Simulation summary

HSE12 gives the Y6CoCu5 (001) surface (space group Immm) (7.2 Å thick film) (remark: doubtful: it includes the strain energy of another functional's geometry) a specific surface energy of 1.15 J/m². DFT (LDA) gives the (110) surface of zinc-blende BP (space group F-43m) (14.4 Å film) (remark: doubtful: it includes the strain energy of another functional's geometry) a specific surface energy of 2.35 J/m².